DD-RSH-CAM run on Bi2GeSe4 in R-3m, Se vacancy, site 6c at 0 0 0.13 (remark: further charges may be stable) finished: (2+/+) double donor level above the valence band = 0.74 eV, (2+/+) double donor level below the conduction band = 0.00 eV, (+/0) donor level above the valence band = 0.74 eV, (+/0) donor level below the conduction band = 0.00 eV
r²SCAN+rVV10 with HSE06 band edges run on C6H2PO2F5 in P21, H vacancy, site 2a at 0.47 0.0 0.89 finished: (+/0) donor level above the valence band = 1.73 eV, (+/0) donor level below the conduction band = 3.31 eV, (0/-) acceptor level above the valence band = 2.72 eV, (0/-) acceptor level below the conduction band = 2.32 eV
DD-RSH-CAM run on monoclinic InTa(PO4)2(SO4) in Cc, oxygen vacancy (V(O)), 4a (0.44, 0.45, 0.36) (remark: further charges may be stable) finished: (2+/0) transition level above the valence band = 5.04 eV, (2+/0) transition level below the conduction band = 2.53 eV
r²SCAN with HSE06 band edges run on orthorhombic ZnGaON in Pca2_1, substitutional carbon impurity at the nitrogen site (C(N)) finished: (+/0) donor level above the valence band = 0.64 eV, (+/0) donor level below the conduction band = 2.03 eV, (0/-) acceptor level above the valence band = 1.43 eV, (0/-) acceptor level below the conduction band = 1.25 eV
r²SCAN+rVV10 with HSE06 band edges run on monoclinic Ca5MgTe6 in C2/m, substitutional aluminum impurity at the magnesium site (Al(Mg)) finished: (+/0) donor level above the valence band = 1.29 eV, (+/0) donor level below the conduction band = 1.08 eV, (0/-) acceptor level above the valence band = 1.67 eV, (0/-) acceptor level below the conduction band = 0.70 eV
r²SCAN with HSE06 band edges run on ferroelectric orthorhombic ZrO2, substitutional sulfur impurity at the oxygen site (S(O)), 4a (0.13, 0.43, 0.36) finished: (4+/2+) transition level above the valence band = 1.43 eV, (4+/2+) transition level below the conduction band = 4.07 eV, (2+/0) transition level above the valence band = 1.87 eV, (2+/0) transition level below the conduction band = 3.62 eV
r²SCAN with HSE06 band edges run on Ba2Si in Pnma, K on Ba's site, site 4c at 0.02 0.25 0.17 finished: (0/-) acceptor level above the valence band = 0.01 eV, (0/-) acceptor level below the conduction band = 0.30 eV
r²SCAN with HSE06 band edges run on α-Mg3As2, magnesium self-interstitial (Mg(i)) (remark: further charges may be stable) finished: (2+/+) double donor level above the valence band = 1.91 eV, (2+/+) double donor level below the conduction band = 0.14 eV, (+/0) donor level above the valence band = 2.02 eV, (+/0) donor level below the conduction band = 0.03 eV